Computed values

Crystal & System & Functional & Remark & Result \\
\hline
peroxide O-O bond arising from self-trapping of holes (net charge +2) in amorphous In-Ga-Zn-O with [In]:[Ga]:[Zn] = 2:1:1 & on atoms within a few Å of an O site at the top of the valence band, originally bonded to Zn at 1.92 Å, In at 2.06 Å, In at 2.13 Å, Fermi level at the conduction band minimum, against the perfect film & HSE06 hybrid DFT & a learned potential made the glass; not checked against measurements, and a related check on crystals missed; one site in one model & formation energy (charge +2) 2.86 eV \\
hydrogen-passivated (2×1) reconstruction of the silicon (001) surface, outside the reaction site & reaction Ge2H6(g) → GeH3* + GeH3* (dissociative adsorption) at neighbouring atoms of two dimers in one row (bare Si and bare Si), 2.36 nm² cell & transition-state theory on r2SCAN+rVV10 & this method missed its lab check on barriers; a lower path may exist & log10 of the rate of crossing the barrier in s⁻¹ (from the gas at 1 Torr, per free site, 400 °C) 0.3; log10 of the rate of crossing the barrier in s⁻¹ (from the gas at 1 Torr, per free site, 600 °C) 0.6; log10 of the rate of crossing the barrier in s⁻¹ (from the gas at 1 Torr, per free site, 800 °C) 0.8; log10 of the rate of crossing the barrier in s⁻¹ (from the gas at 1 Torr, per free site, 1000 °C) 1.0; log10 of the rate constant of crossing the barrier in s⁻¹ (from the adsorbed state, 400 °C) 8.1; log10 of the rate constant of crossing the barrier in s⁻¹ (from the adsorbed state, 600 °C) 9.0 \\